First-principles data

formula	case	method	remark	charge state stable throughout the band gap of amorphous In2O3 [e]
V_O near the a-HfO2/a-In2O3 interface	4.1 Å into the amorphous HfO2 from interface 1, at a site bonded to 4 Hf	HSE06	one site in one model; shallow levels aren't counted; the defect moves or rebonds away from this site; a lower structure may be missing	2